First-principles data

r2SCAN+rVV10 gives CaSn5Br12 (C2/m) an average atomic basin volume of calcium from Bader analysis of 13.8 Å³, an average atomic basin volume of tin from Bader analysis of 23.6 Å³ and an average atomic basin volume of bromine from Bader analysis of 38.9 Å³.
DFT-r2SCAN predicts that niobium (Nb) (P63/mmc) has a volume-normalised absorption cross-section of a small spherical particle in water over 400–700 nm of 9.6 μm²/μm³ and a volume-normalised absorption cross-section of a small spherical particle in water over 700–1350 nm of 2.7 μm²/μm³.